Simulation summary

* ferroelectric Pca2_1 Hf0.5Zr0.5O2(001) film sandwiched between Mo(110) electrodes under short-circuit conditions, 8 cation planes thick, ordered alloy, bcc Mo strained to fit the film, abrupt single-domain model, polarization counted from cubic fluorite, with 1/2 O removed and 1/2 N added for each outermost cation at its top interface, polarized toward the top interface, planes counted from the interface that the polarization points away from: r2SCAN+rVV10 (remark: not checked against measurements) out-of-plane polar cation-anion offset in cation plane 2 0.27 Å, out-of-plane polar cation-anion offset in cation plane 3 0.28 Å, out-of-plane polar cation-anion offset in cation plane 4 0.28 Å, out-of-plane polar cation-anion offset in cation plane 5 0.29 Å, out-of-plane polar cation-anion offset in cation plane 6 0.28 Å, out-of-plane polar cation-anion offset in cation plane 7 0.30 Å
* a shorted capacitor of polar (Pca21) Hf0.5Zr0.5O2 (001) between Pt(110) electrodes, 8 cation planes thick, ordered alloy, fcc Pt strained to fit the film, abrupt single-domain model, polarization counted from cubic fluorite, polarized from bottom to top, with one O vacancy in the outermost layer at the bottom interface, one per 79 Å², neutral cell, planes counted from the interface that the polarization points away from: r2SCAN+rVV10 (remark: not checked against measurements; the electrode is strained by up to 5.7%; an electrode reconstructed) out-of-plane polar cation-anion offset in cation plane 2 0.32 Å, out-of-plane polar cation-anion offset in cation plane 3 0.33 Å, out-of-plane polar cation-anion offset in cation plane 4 0.33 Å, out-of-plane polar cation-anion offset in cation plane 5 0.34 Å, out-of-plane polar cation-anion offset in cation plane 6 0.34 Å, out-of-plane polar cation-anion offset in cation plane 7 0.36 Å
* ferroelectric Pca2_1 Hf0.5Zr0.5O2(001) film sandwiched between W(110) electrodes under short-circuit conditions, 8 cation planes thick, ordered alloy, bcc W strained to fit the film, abrupt single-domain model, polarization counted from cubic fluorite, with 1/6 O added for each outermost cation at its top interface, polarized toward the top interface, planes counted from the interface that the polarization points away from: r2SCAN+rVV10 (remark: not checked against measurements) out-of-plane polar cation-anion offset in cation plane 2 0.29 Å, out-of-plane polar cation-anion offset in cation plane 3 0.30 Å, out-of-plane polar cation-anion offset in cation plane 4 0.31 Å, out-of-plane polar cation-anion offset in cation plane 5 0.31 Å, out-of-plane polar cation-anion offset in cation plane 6 0.31 Å, out-of-plane polar cation-anion offset in cation plane 7 0.31 Å
* ferroelectric Pca2_1 Hf0.5Zr0.5O2(001) film sandwiched between Ti-terminated TiN(111) electrodes under short-circuit conditions, 8 cation planes thick, ordered alloy, rock-salt TiN strained to fit the film, abrupt single-domain model, polarization counted from cubic fluorite, with 1/2 F added for each outermost cation at its top interface, polarized away from the top interface, planes counted from the interface that the polarization points away from: r2SCAN+rVV10 (remark: not checked against measurements) out-of-plane polar cation-anion offset in cation plane 2 0.27 Å, out-of-plane polar cation-anion offset in cation plane 3 0.28 Å, out-of-plane polar cation-anion offset in cation plane 4 0.28 Å, out-of-plane polar cation-anion offset in cation plane 5 0.28 Å, out-of-plane polar cation-anion offset in cation plane 6 0.27 Å, out-of-plane polar cation-anion offset in cation plane 7 0.19 Å